Si(100)-(2×1), with one H on each dimer atom, reaction Si-H* + HfCl4 → Si-Cl* + HfHCl3 (ligand's swap with surface hydrogen), 1.18 nm² cell / rev-vdW-DF2//r2SCAN+rVV10 (remark: not checked against measurements) / adsorption energy before reaction (negative if bound) -0.41 eV / reaction energy (from the separated reactants to the separated products) 1.11 eV / reaction energy (from the separated reactants to the adsorbed products, before desorption) 0.52 eV / desorption energy of the gaseous product 0.59 eV
amorphous SiO2 with 4.1 OH per nm², etch step (*O)3SiCl + HCl(g) → (*O)2SiCl2 + *OH (HCl breaking the Si-O back bond), at the Si that starts bonded to O at 1.61, O at 1.62, O at 1.64 and Cl at 2.04 Å, whose 1.64 Å bond breaks, 1.45 nm² cell / r2SCAN+rVV10 (remark: not checked against measurements; one patch of a glass that a learned potential made; one site of one small amorphous model; the reference surface relaxed to a lower form; the surface is metastable, as it has a lower form) / adsorption energy before reaction (negative if bound) -0.46 eV / reaction energy (from the separated reactants to the product) -0.63 eV / reaction energy (from the separated reactants to the product, at the best site found) -0.99 eV
hydrogen-passivated (2×1) reconstruction of the germanium (001) surface, outside the reaction site, reaction SiH3Cl(g) → SiH2Cl* + H* (dissociative adsorption) at the two atoms of one dimer (bare Ge and bare Ge), 2.56 nm² slab cell / rev-vdW-DF2//r2SCAN+rVV10 (remark: not checked against measurements) / adsorption energy before reaction (negative if bound) -0.37 eV / reaction energy (from the separated reactants to the product) -1.36 eV
fluorinated beta-Ga2O3(010), 11.6 F/nm², ligand transfer F* + BCl3 → Cl* + BFCl2, which hands Cl to a top Ga atom (originally bonded to 3 F and 2 O; already with 1 Cl in place of as many F), lateral cell area of 1.37 nm² / ωB97M-V//r2SCAN+rVV10 (remark: not checked against measurements; the surface is metastable, as it has a lower form) / adsorption energy before reaction (negative if bound) -1.30 eV
β-Si3N4 (0001) surface with NH2 and NH densities of 6.0 and 6.0 nm⁻², respectively, reaction N-H* + AlCl3 → N-AlCl2* + HCl (first ligand exchange), 1.50 nm² slab cell / r2SCAN+rVV10 (remark: not checked against measurements) / adsorption energy before reaction (negative if bound) -2.40 eV / reaction energy (from the separated reactants to the separated products) -0.62 eV / reaction energy (from the separated reactants to the separated products, at the best site found) -0.92 eV / reaction energy (from the separated reactants to the adsorbed products, before desorption) -1.05 eV / desorption energy of the gaseous product 0.43 eV
hydroxylated monoclinic ZrO2(-111) with 4.5 bridging OH/nm², reaction O-H* + SiH(NMe2)3 → O-SiH(NMe2)2* + HNMe2 (first ligand exchange), 1.33 nm² slab cell / rev-vdW-DF2//r2SCAN+rVV10 (remark: not checked against measurements; a more strongly bound state lies off this path) / adsorption energy before reaction (negative if bound) -0.90 eV
otherwise H-covered 4H-SiC(0001), reaction SiCl2(g) + CH3* → CH2(SiHCl2)* (insertion in a surface bond) at a surface Si atom, a neighbouring Si bears H, 0.98 nm² cell / rev-vdW-DF2//r2SCAN+rVV10 (remark: not checked against measurements) / adsorption energy before reaction (negative if bound) -0.35 eV / reaction energy (from the separated reactants to the product) -1.31 eV
hydroxylated ZnO (wurtzite) (0001), 5.6 bridging OH/nm^2, reaction O-H* + SnBr4 → O-SnBr3* + HBr (first ligand exchange), 1.08 nm² slab cell / HSE06-D3(BJ)//r2SCAN+rVV10 (remark: not checked against measurements; the polar slab has an unscreened field) / adsorption energy before reaction (negative if bound) -3.18 eV / reaction energy (from the separated reactants to the separated products) -0.31 eV / reaction energy (from the separated reactants to the separated products, at the best site found) -1.51 eV / reaction energy (from the separated reactants to the adsorbed products, before desorption) -0.80 eV / desorption energy of the gaseous product 0.49 eV
H-passivated GaN(0001), except at the reaction site, reaction NH3(g) + CH3* → NH2* + CH4(g) (exchange with a surface group; the molecule's H atom bonds to the surface group's C atom, and the rest of the molecule stays on the surface) at a surface Ga atom, three-quarters of the surface atoms H-terminated, an adjacent Ga among them, A = 1.05 nm² per cell / HSE06-D3(BJ)//r2SCAN+rVV10 (remark: not checked against measurements) / adsorption energy before reaction (negative if bound) -1.95 eV / reaction energy (from the separated reactants to the separated products) -0.67 eV / reaction energy (from the separated reactants to the adsorbed products, before desorption) -0.62 eV
Cl-terminated Si0.5Ge0.5(100)-(2×1) surface with one Cl per dimer atom, etch step (*Ge)(*Si)SiCl2 + Cl(g) → (*Si)SiCl3 + *Ge• (Cl• breaking the Si-Ge back bond, from the Si side; once the site has reacted with 1 Cl2), lateral cell area of 1.22 nm² / HSE06-D3(BJ)//r2SCAN+rVV10 with a ωB97M-V cluster correction (remark: not checked against measurements; includes the strain of a crowded layer; one random arrangement of the alloy; without the halogen atom's spin-orbit coupling) / adsorption energy before reaction (negative if bound) -0.24 eV